The recoil ejection of Mo from the surface of bare (211) face of Mo (kick along the outward normal to Mo, 12 Mo-Mo bonds to the surface, 1.05 Å below the highest atom, 0.97 nm² cell at 0 K, one trajectory at 9.333 eV recoil) was studied in r2SCAN molecular dynamics, where its kinetic energy of Mo along the surface normal at t = 13.67 fs equals 8.08 eV, its kinetic energy of Mo along the surface normal at t = 25.2 fs equals 6.91 eV, its kinetic energy of Mo along the surface normal at t = 40.13 fs equals 6.07 eV, its kinetic energy of Mo along the surface normal at t = 53.23 fs equals 5.49 eV, its kinetic energy of Mo along the surface normal at t = 70.12 fs equals 4.48 eV and its kinetic energy of Mo along the surface normal at t = 89.11 fs equals 3.41 eV.